First-principles data

When an O atom (bonded to 2 In and 2 Zn; 2.71 Å from the defect) at interstitial H (charge -1; as H on metal; nearest metals Zn at 1.6 Å, Zn at 2.0 Å, In at 2.7 Å, Ga at 2.8 Å and Zn at 3.1 Å) in non-crystalline InGaZnO$_{4}$ formed by cooling at 270 kelvin per picosecond is calculated with r2SCAN (remark: not checked against measurements; a learned potential made the glass; usually not the lowest form at this charge; includes a lasting rearrangement of the glass; without the cell's charged background, about 0.2 eV higher per unit of positive charge; with the core hole its sign may differ), the initial-state O 1s binding-energy shift (relative to its element's mean in the defect-free film) is -0.34 eV and the initial-state O 1s binding-energy shift (relative to the same atom without the defect) is -0.07 eV.